compound  space group  system  theory  result
indium tin oxide In4SnO8  C2/m  uniaxial strain ∥ [001]: -2.4%, transverse dimensions constant  DFT-r2SCAN  lowest Γ-point phonon frequency excluding acoustic modes (imaginary reported as negative) 62.31 cm⁻¹; mean high-frequency relative permittivity 4.004; long-wavelength refractive index n_∞ averaged over polarisation directions 2.001
cadmium gallium oxide CdGa2O4  P-42m  -  DFT-HSE06  lowest Γ-point phonon frequency excluding acoustic modes (imaginary reported as negative) 92.38 cm⁻¹